At the DFT (r2SCAN) level, Mn3(BO3)2 in Pnnm shows a G-modulus of 52 GPa and a Young's modulus of 137 GPa.